DFT results

Within hybrid DFT (HSE06), Al on Hf's site next to interstitial Cu in monoclinic HfO2 in P21/c (charge +3, spin 1/2, about C1 symmetry, nucleus: Hf with 7 O at 2.02 to 2.21 Å, 2.18 Å from the atom with the most spin) (remark: the isotropic part lacks core polarization) is found to have a ¹⁷⁷Hf Fermi contact hyperfine interaction of -16.5 MHz and an axial part (A∥ − A_iso)/2 of the ¹⁷⁷Hf hyperfine tensor of 0.65 MHz.